Simulation summary

We ran HSEsol on Co6Fe5Ga (Cmmm) ([001], [010] shear strain component = +2.25%) and found that its density of electronic states g(E) within roughly 0.4 eV on either side of the Fermi level is 0.134 states/eV per atom, its spin polarisation in the vicinity of the Fermi level is 80.17 % and its largest local magnetic moment (spin contribution) is 3.239 μB.
We ran PBEsol on CGa2Ti6 (I4/mmm) (in the unit cell of V6Ga2C) and found that its avg. NN distance r_NN is 2.132 Å and its Ti-site bond distance averaged over the first neighbor shell is 1.983 Å.